Simulation summary

| Compound | Symmetry | System | Method | Remark | Result | measured |
|---|---|---|---|---|---|---|
| Nb7Ta | I4/mmm | - | PET-MAD-S 1.6 (machine-learned potential) | - | Voigt–Reuss–Hill shear modulus 13.41 GPa; VRH Young's modulus 38.62 GPa; C11 124.9 GPa; C12 106.5 GPa; C13 93.53 GPa; C33 139.4 GPa | - |
| Ag5Hf | P4/mmm | biaxially strained by +2% in the (001) plane, cell otherwise fixed | MACE-MPA-0 (machine-learned potential) | - | wavenumber of the lowest-lying optical phonon at the Brillouin zone centre (negative if imaginary) 49.59 1/cm | - |
| Li4HF3 | Pm-3m | sheared by +2.25% between the [110] and [001] axes | PBEsol+D3(BJ) | - | calculated energy gap 6.88 eV | - |
| Hg2SnGeP4 | I-4 | - | PET-OMat-S (machine-learned potential) | - | C44 40.06 GPa; νH 0.282; polycrystalline longitudinal sound velocity 4.048 km s⁻¹; polycrystalline transverse sound velocity 2.229 km s⁻¹; Debye characteristic temperature from elastic data 253.7 K | - |
| ZrCa6Se8 | Fm-3m | +2.4% isotropic strain within the (111) plane | HSE06 hybrid DFT | - | calculated smallest direct gap 2.476 eV | - |
| Ti2CSi | P6_3/mmc | +0.5% isotropic strain within the (0001) plane | DFT (PBEsol) | without LO-TO splitting | maximum zone-center phonon frequency (no LO-TO splitting) 643 1/cm | - |
| AlGa2InN2As2 | Pm | external pressure of 2 GPa | PBEsol+D3(BJ) | - | D(E) averaged from about 0.2 eV below to about 0.2 eV above EF 0.148 states/eV per atom | - |
| chalcopyrite MgSiP2 | I-42d | -2.25% uniaxial strain along [001], other dimensions held | HSE06 hybrid DFT | - | calculated energy gap 1.86 eV | unstrained MgSiP2 (chalcopyrite, I-42d): band gap = 2.03 eV (298 K, pseudodirect, E perpendicular to c, photoconductivity) |